DFT results

a-InGaZnO (In:Ga:Zn = 5:1:6) with one O atom replaced by Cl (at an O site originally bonded to Zn at 1.91 Å, Zn at 1.93 Å, Zn at 1.94 Å, Zn at 1.98 Å) was studied in DD-PBE0 (remark: a learned potential made the glass; not checked against measurements; one site in one model), where its ΔE_rxn of O vacancy filling (½Cl₂ reference, charge 0 → +1, EF = EC, negative when favored) equals -1.32 eV and its ΔE_rxn of O vacancy filling (½Cl₂ reference, charge +2 → +1, EF = EC, negative when favored) equals -2.17 eV.
free-standing 2H-MoSe₂ monolayer with an Cr interstitial inside the layer was studied in r2SCAN+rVV10 (remark: the same atoms are lower as another defect; not checked against measurements), where its E_form (neutral, bcc Cr reference) equals 3.44 eV.
Within RPBE//rev-vdW-DF2, the bond scission of adsorbed MoO₂Br that gives MoOBr* and O* on molybdenum (111) is found to have an ETS − EIS, with the adsorbed reactant as initial state of 0.69 eV.
Within rev-vdW-DF2 on r2SCAN+rVV10 geometries, Ti adatom on a free-standing 1H-WS₂ monolayer with a nearest-neighbour S divacancy in the top layer (remark: not checked against measurements) is found to have a permeation barrier through the sheet from the upper side, relative to the adsorption site where the atom lands of 3.88 eV and an activation energy for passing through the sheet from below, starting from the landing site of 1.42 eV.
the reaction cyclo[CH2CH2CH2CH2CH]* → cyclo[CH2CH2CH2CHCH]* + H* on N/Ti-terminated TiN(100) was studied in rev-vdW-DF2 (remark: not checked against measurements), where its ΔrE for separately adsorbed species equals 0.62 eV.
Within binary-encounter-Bethe (BEB) theory on Hartree-Fock orbitals with an ωB97M-V threshold, gaseous MgCpBr (name: bromo(cyclopentadienyl)magnesium) (remark: not checked against measurements) is found to have a total cross section for ionization by electron impact at 70 eV of 16.9 Å², a total cross section for ionization by electron impact at 100 eV of 16.1 Å², a total cross section for ionization by electron impact at 200 eV of 12.4 Å², a total cross section for ionization by electron impact at 500 eV of 7.08 Å² and a total cross section for ionization by electron impact at 1000 eV of 4.25 Å².
Co replacing Ru at the I1 fault, (0001) plane, in hexagonal ruthenium (space group P6₃/mmc, hexagonal) was studied in r2SCAN meta-GGA, where its Bader charge of Co at the site nearest the fault plane equals 0.21 e, its nearest-neighbour distance of Co at the site closest to the fault plane equals 2.648 Å, its QTAIM charge of Co at a site remote from the fault equals 0.19 e, its shortest interatomic distance to Co at a site far from the fault equals 2.62 Å and its relaxation volume at a bulk-like site far from the fault plane equals -2.3 Å3.
a 3-atom Ag cluster on bare MgO(100) (lowest form found, unreacted with the surface) was studied in rev-vdW-DF2 (remark: the same calculation in r2SCAN+rVV10 missed its lab check), where its Eb = [n E_adatom/slab − E_cluster/slab − (n − 1) E_slab]/n equals 0.75 eV, its E_(N−1) + E1 − EN (adsorbed clusters and isolated adatom) equals 0.70 eV, its formation energy per atom with respect to bulk metal equals 1.45 eV and its mean adsorption energy per atom relative to free atoms (positive = exothermic) equals 1.32 eV.
Within HSE06 hybrid DFT, wurtzite AlN alloyed with Sc at 20.8% of the cation sites (stress-free, one quasi-random Al38Sc10N48 cell) (remark: the same calculation in r2SCAN+rVV10 missed its lab check) is found to have an εxx^∞ (x ⊥ c) of 4.52 and an optical dielectric constant along the c-axis of 4.71.
the gas-phase dissociative ionization e⁻ + HfCpCl → HfCp + Cl⁺ + 2 e⁻ was studied in B2GP-PLYP-D3(BJ)//ωB97X-D3(BJ) (remark: not checked against measurements; a ground state's spin is unsure; spin-contaminated), where its Eth (thermochemical, 0 K) equals 18.41 eV.
Within r2SCAN meta-GGA, an B atom occupying an Ti site in amorphous TiN (mean over sites) (remark: not checked against measurements; a learned potential made the glass) is found to have an E_sub with μ_B and μ_Ti set to the bulk elements of 2.87 eV.
oxygen vacancy near the interface of (0001)-oriented Al₀.₂₅Ga₀.₇₅N with Al₂O₃ (2.7 Å into the amorphous Al2O3 from interface 1, the Ga face, (0001), of Al0.25Ga0.75N against Al2O3, at a site bonded to 4 Al) was studied in HISS (remark: one site in one model; includes a wider rearrangement of the stack; not converged with the cell's size; a lower structure may be missing; the same calculation in HSE06 missed its lab check), where its (+2/0) charge transition level above the VBM of Al₀.₂₅Ga₀.₇₅N equals 3.90 eV.